First-principles data

Q: What does r²SCAN give for Sr2BiIn3O8 (R3m)?
A: The elastic constant C11 is 159 GPa, the elastic constant C12 is 87.2 GPa, the elastic constant C13 is 65.3 GPa, the elastic constant C33 is 138 GPa, the elastic constant C44 is 18.0 GPa and the elastic constant C14 is 2.7 GPa.

Q: What does r²SCAN+U+rVV10 give for Li2Co(CO3)2·4H2O (C2/c)?
A: The average Bader volume per Li atom is 3.1 Å^3, the average Bader volume per Co atom is 10.0 Å^3, the average Bader volume per H atom is 1.6 Å^3, the average Bader volume per C atom is 3.2 Å^3 and the average Bader volume per O atom is 15.3 Å^3.

Task: estimate the r²SCAN result for La2MgCu4Al3 (P-4m2).
Answer: reflectivity at 450 nm 55 %, reflectivity at 550 nm 54 %, reflectivity at 633 nm 58 % and reflectivity at 650 nm 59 %

Task: estimate the r²SCAN result for CaPtAs2 (P2/m).
Answer: ε′(633 nm) 8.0 and imaginary dielectric function ε_2(633 nm) 13

Q: What does r²SCAN+rVV10 give for C10H8ClN (Pca21)?
A: The electron m* (∥ b) is 1.9 m_e, the conduction-band effective mass along c is 14 m_e and the effective mass of electrons along the crystallographic a axis is 41 m_e.

Q: What does r²SCAN give for SrPdPtGa2 (P4/nmm)?
A: The reflectivity at 450 nm is 56 %, the reflectivity at 550 nm is 66 %, the reflectivity at 633 nm is 72 % and the reflectivity at 650 nm is 73 %.

Task: estimate the r²SCAN result for YMg11Cu (C2/m).
Answer: number of interstitial electrons per formula unit 4.32

Task: estimate the HSE06 result for Cs3CuCd2F9 (C2/m).
Answer: maximum magnitude of the atomic-sphere moment μ(Cu) 0.83 μB